Simulation summary

According to DFT-r2SCAN, a (100) slab of La$_{3}$RhC$_{4}$ (space group C2/m) has a surface energy γ of 1.1 J/m^2.
At the DFT-r2SCAN level, Co$_{2}$NbAl (space group I4/mmm) shows an E$_{form}$ of the lowest-energy stoichiometric antisite pair of 0.92 eV.